{"compound": "amorphous indium-gallium oxide (1:5 In:Ga)", "system": "O atom (bonded to 3 Ga; 2.63 Å from the defect) at an O vacancy holding one H (charge -1; as H on metal; the missing O was bonded to 3 Ga; nearest metals Ga at 1.6 Å, In at 1.8 Å, Ga at 2.1 Å, Ga at 3.1 Å and Ga at 3.4 Å)", "method": "DFT-r2SCAN", "remark": "not checked against measurements; a learned potential made the glass; metals trap two of the electrons, and in HSE06 such forms are almost never as stable as charge +1; without the cell's charged background, about 0.2 eV higher per unit of positive charge; with the core hole its sign may differ", "initial-state O 1s binding-energy shift (relative to its element's mean in the defect-free film) [eV]": 0.10, "initial-state O 1s binding-energy shift (relative to the same atom without the defect) [eV]": 0.06}
{"compound": "InGaZnO4 quenched into the amorphous state at 270 K ps⁻¹", "system": "O atom (bonded to 2 In and 2 Ga; 2.64 Å from the defect) at an O vacancy (charge 0; the missing O was bonded to 2 In and 1 Ga; nearest metals In at 1.7 Å, In at 2.1 Å, Ga at 2.4 Å, Ga at 3.1 Å and Ga at 3.4 Å)", "method": "DFT-r2SCAN", "remark": "not checked against measurements; a learned potential made the glass; the structure isn't a minimum in HSE06; with the core hole its sign may differ", "initial-state O 1s binding-energy shift (relative to its element's mean in the defect-free film) [eV]": 0.73, "initial-state O 1s binding-energy shift (relative to the same atom without the defect) [eV]": 0.44}
{"compound": "amorphous In-Ga oxide (In:Ga = 1:2)", "system": "O atom (bonded to 1 In and 2 Ga; 3.90 Å from the defect) at an O vacancy holding one H (charge -1; as H on metal; the missing O was bonded to 2 In and 1 Ga; nearest metals Ga at 1.5 Å, In at 2.0 Å, In at 2.4 Å, Ga at 3.0 Å and Ga at 3.4 Å)", "method": "DFT-r2SCAN", "remark": "not checked against measurements; a learned potential made the glass; metals trap two of the electrons, and in HSE06 such forms are almost never as stable as charge +1; without the cell's charged background, about 0.2 eV higher per unit of positive charge; with the core hole its sign may differ", "initial-state O 1s binding-energy shift (relative to its element's mean in the defect-free film) [eV]": -0.15, "initial-state O 1s binding-energy shift (relative to the same atom without the defect) [eV]": 0.05}
{"compound": "amorphous Ga-Zn oxide (Ga:Zn = 1:2)", "system": "O atom (bonded to 2 Ga and 1 Zn; 3.10 Å from the defect) at an O vacancy holding one H (charge -1; as H on metal; the missing O was bonded to 4 Zn; nearest metals Zn at 1.6 Å, Zn at 1.8 Å, Zn at 1.9 Å, Zn at 2.1 Å and Zn at 2.9 Å)", "method": "DFT-r2SCAN", "remark": "not checked against measurements; a learned potential made the glass; it may ionize in a larger cell; metals trap two of the electrons, and in HSE06 such forms are almost never as stable as charge +1; without the cell's charged background, about 0.2 eV higher per unit of positive charge; with the core hole its sign may differ", "initial-state O 1s binding-energy shift (relative to its element's mean in the defect-free film) [eV]": -0.43, "initial-state O 1s binding-energy shift (relative to the same atom without the defect) [eV]": 0.00}
{"compound": "amorphous In-Ga oxide (In:Ga = 1:1)", "system": "O atom (bonded to 2 In and 1 Ga; 3.63 Å from the defect) at an O vacancy (charge 0; the missing O was bonded to 2 In and 1 Ga; nearest metals Ga at 1.5 Å, In at 1.7 Å, In at 2.7 Å, Ga at 3.1 Å and Ga at 3.2 Å)", "method": "DFT-r2SCAN", "remark": "not checked against measurements; a learned potential made the glass; with the core hole its sign may differ", "initial-state O 1s binding-energy shift (relative to its element's mean in the defect-free film) [eV]": 0.27, "initial-state O 1s binding-energy shift (relative to the same atom without the defect) [eV]": 0.01}
{"compound": "non-crystalline In2O3", "system": "O atom (bonded to 4 In; 3.79 Å from the defect) at an O vacancy (charge +2; the missing O was bonded to 3 In; nearest metals In at 2.5 Å, In at 2.7 Å, In at 2.8 Å, In at 2.9 Å and In at 3.6 Å)", "method": "DFT-r2SCAN", "remark": "not checked against measurements; a learned potential made the glass; without the cell's charged background, about 0.2 eV higher per unit of positive charge; with the core hole its sign may differ", "initial-state O 1s binding-energy shift (relative to its element's mean in the defect-free film) [eV]": -0.09, "initial-state O 1s binding-energy shift (relative to the same atom without the defect) [eV]": 0.09}
{"compound": "amorphous In-Ga-Zn-O (In:Ga:Zn = 1:4:1)", "system": "O atom (bonded to 1 In and 2 Ga; 3.32 Å from the defect) at an O vacancy (charge +2; the missing O was bonded to 3 Ga; nearest metals Ga at 1.8 Å, Ga at 2.1 Å, Ga at 2.3 Å, In at 2.8 Å and Ga at 3.3 Å)", "method": "DFT-r2SCAN", "remark": "not checked against measurements; a learned potential made the glass; includes a lasting rearrangement of the glass; without the cell's charged background, about 0.2 eV higher per unit of positive charge; with the core hole its sign may differ", "initial-state O 1s binding-energy shift (relative to its element's mean in the defect-free film) [eV]": -0.41, "initial-state O 1s binding-energy shift (relative to the same atom without the defect) [eV]": 0.29}
{"compound": "amorphous In-Ga-Zn-O (In:Ga:Zn = 1:1:2)", "system": "O atom (bonded to 2 In and 2 Zn; 2.68 Å from the defect) at an O vacancy holding one H (charge +1; as H on metal; the missing O was bonded to 1 In and 3 Zn; nearest metals Zn at 1.8 Å, In at 2.1 Å, Zn at 2.3 Å, Zn at 2.5 Å and Zn at 3.6 Å)", "method": "DFT-r2SCAN", "remark": "not checked against measurements; a learned potential made the glass; without the cell's charged background, about 0.2 eV higher per unit of positive charge; with the core hole its sign may differ", "initial-state O 1s binding-energy shift (relative to its element's mean in the defect-free film) [eV]": 0.03, "initial-state O 1s binding-energy shift (relative to the same atom without the defect) [eV]": 0.21}
{"compound": "amorphous indium-zinc oxide (1:3 In:Zn)", "system": "O atom (bonded to 4 Zn; 3.29 Å from the defect) at an O vacancy holding two H (charge +2; as one H on metal and a hydroxyl; the missing O was bonded to 1 In and 3 Zn; nearest metals Zn at 1.9 Å, Zn at 1.9 Å, In at 2.4 Å, Zn at 2.5 Å and Zn at 3.0 Å)", "method": "DFT-r2SCAN", "remark": "not checked against measurements; a learned potential made the glass; without the cell's charged background, about 0.2 eV higher per unit of positive charge; with the core hole its sign may differ", "initial-state O 1s binding-energy shift (relative to its element's mean in the defect-free film) [eV]": 0.38, "initial-state O 1s binding-energy shift (relative to the same atom without the defect) [eV]": 0.11}
{"compound": "amorphous In-Ga-Zn-O (In:Ga:Zn = 3:2:1)", "system": "O atom (neighbours Ga at 1.83 Å (which has 4 O), Zn at 1.86 Å (4 O), In at 2.17 Å (6 O); 2.95 Å from the defect) at an O vacancy (charge 0; the missing O was bonded to 2 In and 1 Zn; nearest metals In at 1.6 Å, In at 2.3 Å, Ga at 2.8 Å, Zn at 2.9 Å and Ga at 3.4 Å)", "method": "DFT-r2SCAN", "remark": "not checked against measurements; a learned potential made the glass; with the core hole its sign may differ", "initial-state O 1s binding-energy shift (relative to its element's mean in the defect-free film) [eV]": -0.14, "initial-state O 1s binding-energy shift (relative to the same atom without the defect) [eV]": 0.59}
{"compound": "amorphous In-Ga-Zn oxide (In:Ga:Zn = 5:1:3)", "system": "O atom (bonded to 2 In and 1 Ga; 3.60 Å from the defect) at an O vacancy (charge 0; the missing O was bonded to 1 Ga and 2 Zn; nearest metals Ga at 1.6 Å, Zn at 1.7 Å, Zn at 1.8 Å, In at 3.0 Å and Ga at 3.4 Å)", "method": "DFT-r2SCAN", "remark": "not checked against measurements; a learned potential made the glass; with the core hole its sign may differ", "initial-state O 1s binding-energy shift (relative to its element's mean in the defect-free film) [eV]": -0.63, "initial-state O 1s binding-energy shift (relative to the same atom without the defect) [eV]": -0.05}
{"compound": "amorphous Ga-Zn oxide (Ga:Zn = 5:1)", "system": "O atom (bonded to 3 Ga; 2.81 Å from the defect) at interstitial H (charge -1; as H on metal; nearest metals Ga at 1.5 Å, Ga at 1.8 Å, Ga at 3.0 Å, Ga at 3.1 Å and Ga at 3.2 Å)", "method": "DFT-r2SCAN", "remark": "not checked against measurements; a learned potential made the glass; usually not the lowest form at this charge; without the cell's charged background, about 0.2 eV higher per unit of positive charge; with the core hole its sign may differ", "initial-state O 1s binding-energy shift (relative to its element's mean in the defect-free film) [eV]": -0.25, "initial-state O 1s binding-energy shift (relative to the same atom without the defect) [eV]": 0.02}
{"compound": "amorphous In-Ga-Zn-O (In:Ga:Zn = 3:1:2)", "system": "O atom (neighbours Ga at 1.81 Å (which has 4 O), In at 2.08 Å (6 O), In at 2.24 Å (5 O); 3.18 Å from the defect) at interstitial H (charge -1; as H on metal; nearest metals In at 1.7 Å, In at 3.1 Å, In at 3.3 Å, Ga at 3.6 Å and Zn at 3.7 Å)", "method": "DFT-r2SCAN", "remark": "not checked against measurements; a learned potential made the glass; usually not the lowest form at this charge; without the cell's charged background, about 0.2 eV higher per unit of positive charge; with the core hole its sign may differ", "initial-state O 1s binding-energy shift (relative to its element's mean in the defect-free film) [eV]": -0.32, "initial-state O 1s binding-energy shift (relative to the same atom without the defect) [eV]": -0.34}
{"compound": "amorphous In-Ga-Zn-O (In:Ga:Zn = 2:1:2)", "system": "O atom (bonded to 2 In, 1 Ga and 1 Zn; 3.40 Å from the defect) at interstitial H (charge -1; as a hydroxyl; nearest metals Ga at 2.3 Å, In at 2.4 Å, Zn at 2.7 Å, In at 2.7 Å and Zn at 2.8 Å)", "method": "DFT-r2SCAN", "remark": "not checked against measurements; a learned potential made the glass; it may ionize in a larger cell; metals trap two of the electrons, and in HSE06 such forms are almost never as stable as charge +1; without the cell's charged background, about 0.2 eV higher per unit of positive charge; with the core hole its sign may differ", "initial-state O 1s binding-energy shift (relative to its element's mean in the defect-free film) [eV]": 0.04, "initial-state O 1s binding-energy shift (relative to the same atom without the defect) [eV]": -0.05}
{"compound": "amorphous In-Ga-Zn-O (In:Ga:Zn = 2:2:1)", "system": "O atom (bonded to 3 Ga; 2.76 Å from the defect) at interstitial H (charge -1; as H on metal; nearest metals In at 1.7 Å, Ga at 2.5 Å, Ga at 2.6 Å, Ga at 3.3 Å and Ga at 3.3 Å)", "method": "DFT-r2SCAN", "remark": "not checked against measurements; a learned potential made the glass; the structure isn't a minimum in HSE06; usually not the lowest form at this charge; without the cell's charged background, about 0.2 eV higher per unit of positive charge; with the core hole its sign may differ", "initial-state O 1s binding-energy shift (relative to its element's mean in the defect-free film) [eV]": 0.44, "initial-state O 1s binding-energy shift (relative to the same atom without the defect) [eV]": -0.13}
{"compound": "amorphous In-Zn oxide (In:Zn = 5:1)", "system": "O atom (bonded to 3 In and 1 Zn; 2.29 Å from the defect) at interstitial H (charge -1; as H on metal; nearest metals In at 1.9 Å, In at 2.0 Å, In at 2.2 Å, In at 3.2 Å and Zn at 3.3 Å)", "method": "DFT-r2SCAN", "remark": "not checked against measurements; a learned potential made the glass; usually not the lowest form at this charge; without the cell's charged background, about 0.2 eV higher per unit of positive charge; with the core hole its sign may differ", "initial-state O 1s binding-energy shift (relative to its element's mean in the defect-free film) [eV]": 0.06, "initial-state O 1s binding-energy shift (relative to the same atom without the defect) [eV]": -0.49}
{"compound": "amorphous In-Ga-Zn oxide (In:Ga:Zn = 1:3:2)", "system": "O atom (bonded to 2 Ga and 1 Zn; 3.54 Å from the defect) at interstitial H (charge -1; as a hydroxyl; nearest metals Ga at 2.4 Å, Zn at 2.5 Å, Zn at 2.5 Å, Zn at 2.7 Å and Ga at 2.7 Å)", "method": "DFT-r2SCAN", "remark": "not checked against measurements; a learned potential made the glass; metals trap two of the electrons, and in HSE06 such forms are almost never as stable as charge +1; includes a lasting rearrangement of the glass; without the cell's charged background, about 0.2 eV higher per unit of positive charge; with the core hole its sign may differ", "initial-state O 1s binding-energy shift (relative to its element's mean in the defect-free film) [eV]": 0.13, "initial-state O 1s binding-energy shift (relative to the same atom without the defect) [eV]": 0.25}
{"compound": "amorphous Ga-Zn oxide (Ga:Zn = 1:5)", "system": "O atom (neighbours Ga at 1.92 Å (which has 5 O), Zn at 1.95 Å (4 O), Zn at 2.02 Å (4 O), Zn at 2.15 Å (5 O)), defect-free, quenched sample 1", "method": "DFT-r2SCAN", "remark": "not checked against measurements; a learned potential made the glass", "initial-state O 1s binding-energy shift (relative to its element's mean in the defect-free film) [eV]": 0.26}
{"compound": "amorphous In-Ga-Zn-O (In:Ga:Zn = 5:1:6)", "system": "O atom (bonded to 1 In and 3 Zn; 2.70 Å from the defect) at interstitial H (charge -1; as a hydroxyl; nearest metals Zn at 2.4 Å, Zn at 2.5 Å, In at 2.6 Å, In at 2.6 Å and In at 3.1 Å)", "method": "DFT-r2SCAN", "remark": "not checked against measurements; a learned potential made the glass; it may ionize in a larger cell; metals trap two of the electrons, and in HSE06 such forms are almost never as stable as charge +1; includes a lasting rearrangement of the glass; without the cell's charged background, about 0.2 eV higher per unit of positive charge; with the core hole its sign may differ", "initial-state O 1s binding-energy shift (relative to its element's mean in the defect-free film) [eV]": -0.31, "initial-state O 1s binding-energy shift (relative to the same atom without the defect) [eV]": -0.29}
{"compound": "amorphous In-Ga-Zn oxide (In:Ga:Zn = 1:3:6)", "system": "O atom (bonded to 4 Zn; 3.27 Å from the defect) at interstitial H (charge +1; as a hydroxyl; nearest metals Zn at 2.4 Å, Zn at 2.5 Å, Zn at 2.7 Å, Ga at 2.9 Å and In at 2.9 Å)", "method": "DFT-r2SCAN", "remark": "not checked against measurements; a learned potential made the glass; without the cell's charged background, about 0.2 eV higher per unit of positive charge; with the core hole its sign may differ", "initial-state O 1s binding-energy shift (relative to its element's mean in the defect-free film) [eV]": 0.26, "initial-state O 1s binding-energy shift (relative to the same atom without the defect) [eV]": 0.10}
{"compound": "amorphous In-Ga-Zn-O (In:Ga:Zn = 2:3:1)", "system": "O atom (bonded to 1 In, 1 Ga and 1 Zn; 2.08 Å from the defect) at an O vacancy holding two H (charge +2; as one H on metal and a hydroxyl; the missing O was bonded to 2 In, 1 Ga and 1 Zn; nearest metals Ga at 1.8 Å, In at 2.2 Å, Zn at 2.5 Å, In at 2.5 Å and In at 3.6 Å)", "method": "DFT-r2SCAN", "remark": "not checked against measurements; a learned potential made the glass; without the cell's charged background, about 0.2 eV higher per unit of positive charge; with the core hole its sign may differ", "initial-state O 1s binding-energy shift (relative to its element's mean in the defect-free film) [eV]": 0.48, "initial-state O 1s binding-energy shift (relative to the same atom without the defect) [eV]": 0.93}
{"compound": "amorphous In-Zn oxide (In:Zn = 1:1)", "system": "O atom (bonded to 3 In; to 3 In and 1 Zn without the defect; 2.99 Å from the defect) at an O vacancy (charge 0; the missing O was bonded to 2 In and 1 Zn; nearest metals Zn at 1.7 Å, In at 1.7 Å, In at 2.1 Å, In at 3.2 Å and In at 3.4 Å)", "method": "DFT-r2SCAN", "remark": "not checked against measurements; a learned potential made the glass; with the core hole its sign may differ", "initial-state O 1s binding-energy shift (relative to its element's mean in the defect-free film) [eV]": -0.04, "initial-state O 1s binding-energy shift (relative to the same atom without the defect) [eV]": -0.16}
{"compound": "amorphous In-Ga-Zn oxide (In:Ga:Zn = 1:2:1)", "system": "O atom (neighbours Zn at 1.90 Å (which has 5 O), Zn at 1.96 Å (4 O), In at 2.11 Å (6 O), In at 2.33 Å (5 O); 2.55 Å from the defect) at an O vacancy holding two H (charge 0; as two H on metals; the missing O was bonded to 1 In, 2 Ga and 1 Zn; nearest metals Zn at 1.9 Å, Ga at 2.0 Å, In at 2.2 Å, Ga at 3.0 Å and Ga at 3.2 Å)", "method": "DFT-r2SCAN", "remark": "not checked against measurements; a learned potential made the glass; includes a lasting rearrangement of the glass; with the core hole its sign may differ", "initial-state O 1s binding-energy shift (relative to its element's mean in the defect-free film) [eV]": -0.56, "initial-state O 1s binding-energy shift (relative to the same atom without the defect) [eV]": -0.59}
{"compound": "amorphous gallium-zinc oxide (1:1 Ga:Zn)", "system": "O atom (bonded to 1 Ga and 2 Zn; 3.23 Å from the defect) at interstitial H (charge +1; as a hydroxyl; nearest metals Ga at 2.3 Å, Zn at 2.3 Å, Ga at 2.4 Å, Ga at 2.6 Å and Zn at 2.8 Å)", "method": "DFT-r2SCAN", "remark": "not checked against measurements; a learned potential made the glass; without the cell's charged background, about 0.2 eV higher per unit of positive charge; with the core hole its sign may differ", "initial-state O 1s binding-energy shift (relative to its element's mean in the defect-free film) [eV]": -0.47, "initial-state O 1s binding-energy shift (relative to the same atom without the defect) [eV]": 0.26}